Computed values

Mg2Ru2In [Cmmm] by r2SCAN → net magnetic moment μ 0.00 μB/atom
Ca6FeN5 [P63/mcm] by r2SCAN → net magnetic moment μ 0.00 μB/atom
Rb2EuCdBi2 [P-4m2] by r2SCAN+rVV10 → net magnetic moment μ 0.00 μB/atom
Zr4FeRu3 [P4/mmm] by r2SCAN → net magnetic moment μ 0.00 μB/atom
K2CoP4O12 [Cc] by r2SCAN+U → net magnetic moment μ 0.16 μB/atom
Fe2MnGa [I4/mmm] by r2SCAN → net magnetic moment μ 0.00 μB/atom
Rb3PaU3Se8 [R-3m] by r2SCAN+rVV10 → net magnetic moment μ 0.67 μB/atom
CsK2Cu2F7 [I4/mmm] by r2SCAN → net magnetic moment μ 0.00 μB/atom
FeRuSi2 [P4/mmm] by r2SCAN → net magnetic moment μ 0.00 μB/atom
FeNiSi2 [Cm] by r2SCAN → net magnetic moment μ 0.00 μB/atom
C14H28Co3N6O20P4 [P-1] by r2SCAN+rVV10 → net magnetic moment μ 0.00 μB/atom
MnRh4Ge2 [R-3m] by r2SCAN → net magnetic moment μ 0.00 μB/atom